La$_{2}$FeAlO$_{6}$ [C2/m] by AM05 => maximum local spin moment 3.890 μ_B
La$_{3}$GaO(110) surface [P4/mmm], slab thickness = 5.3 Å by rMS-RPBEl (remark: doubtful: it includes the strain energy of another functional's geometry) => specific surface energy 0.61 J/m^2
Hf$_{2}$C(11$\bar{2}$0) surface [R$\bar{3}$m], slab thickness = 8.1 Å by r²SCAN => WF 3.28 eV
PbSnSSe(010) surface [P2$_{1}$/m], slab thickness = 8.4 Å by HSE06 => mean nearest-neighbor separation 2.688 angstrom, height difference between the highest and lowest nuclei in the film 6.562 angstrom, shortest interatomic distance 2.606 angstrom